With r2SCAN+rVV10, we obtain for 4H-SiC(000-1)–H (one H per topmost C) after I substitution at 6.1 sites per nm² (0.98 nm² cell) (remark: from a provisional projection; on the hexagonally stacked one of this polytype's two terraces) a mean I-C ICOHP for added I bonded to 1 C of -4.71 eV and a mean I-C bond order (ICOBI) for added I bonded to 1 C of 0.90.